First-principles data

crystal	space group	case	method	remark	result	lab value
α-Ga$_{2}$O$_{3}$	-	+2.25% shear strain between [0001] and [11-20]	HSE06 hybrid DFT	-	theoretical E$_{g}$^dir 4.843 eV; E$_{strained}$ − E$_{unstrained}$ 1.306 meV atom⁻¹; tangential stress 1.893 GPa	unstrained Ga2O3 (α (corundum), R-3c): smallest direct gap = 5.3 eV
triclinic C$_{14}$H$_{12}$Br$_{4}$	P-1, triclinic	at 1.5 GPa	r2SCAN+D3(BJ)-ATM	-	theoretical E$_{g}$^dir 2.683 eV	-
ilmenite-type LiNbO$_{3}$	R-3, rhombohedral	+3.6% shear strain between [1-100] and [0001]	HSE06 hybrid DFT	-	theoretical E$_{g}$^dir 5.594 eV; E$_{strained}$ − E$_{unstrained}$ 0.800 meV atom⁻¹; tangential stress 0.628 GPa	unstrained LiNbO3 (R3c): smallest direct gap = 4.0 eV (single crystal, 298 K, direct transition)
cubic Sc$_{4}$C$_{3}$	I-43d, cubic	+1.5% biaxial strain in the (001) plane	M06-HF	-	theoretical E$_{g}$^dir 5.208 eV	-
triclinic C$_{14}$H$_{4}$S$_{12}$	P-1, triclinic	-	r2SCAN+D3(BJ)	-	theoretical E$_{g}$^dir 1.235 eV	-
orthorhombic Ge$_{4}$SPoTe$_{2}$	Fmm2, orthorhombic	+2.4% biaxial strain in the (001) plane	DFT (PBEsol)	doubtful: the gap is so narrow that the bands may be crossed or inverted	theoretical E$_{g}$^dir 0.024 eV	-
triclinic C$_{6}$F$_{8}$O$_{4}$	P-1, triclinic	-3% uniaxial strain along [100]	rVV10	-	theoretical E$_{g}$^dir 2.957 eV	-
trigonal MgCdZn$_{4}$O$_{6}$	P3, trigonal	-	HSE06 hybrid DFT	-	theoretical E$_{g}$^dir 2.554 eV	-
rhombohedral Na$_{4}$ZnP$_{2}$	R-3m, rhombohedral	-	r2SCAN meta-GGA	-	theoretical E$_{g}$^dir 1.523 eV	-
monoclinic TlInCl$_{6}$	C2, monoclinic	-1.2% biaxial strain in the (001) plane	M05	-	theoretical E$_{g}$^dir 5.022 eV	-
tetragonal SrAg$_{2}$F$_{8}$	I422, tetragonal	-	HSE06 hybrid DFT	-	theoretical E$_{g}$^dir 3.898 eV; median of the optical transition energies 6.579 eV	-
Sr2TiPbO6	R-3	-	DFT-LDA	-	theoretical E$_{g}$^dir 2.180 eV	-